{"compound": "P6_3/mmc CaIn2P2(10-10) covered by P-4m2 Ga2AsP(100) [zincblende (110)]", "method": "r²SCAN+rVV10", "W_sep [J m-2]": 0.855, "shortest film–substrate distance [Å]": 2.36, "interface dipole potential [eV]": 1.09}
{"compound": "V/InAlP2(001) contact", "method": "r²SCAN with HSE06 band edges", "remark": "this method failed a lab check: a barrier's change between two contacts on one III–V crystal; this method failed a lab check: a barrier's change between two nitrides or other such compounds on Si or Ge", "ΦBn [eV]": 1.07, "ΦBp [eV]": 1.16}
{"compound": "In0.1875Al0.1875Ga0.625N/GaN on ZnO(0001)", "method": "HSE06+SOC", "remark": "this method failed a lab check: barrier for holes", "valence-band edge of In0.1875Al0.1875Ga0.625N above that of GaN [eV]": -0.0257}
{"compound": "P6_3/mmc WSe2(0001) covered by P6_3mc GaN(0001)A", "method": "r²SCAN+rVV10", "W_sep [J m-2]": 0.610, "shortest film–substrate distance [Å]": 2.82, "interface dipole potential [eV]": 0.459}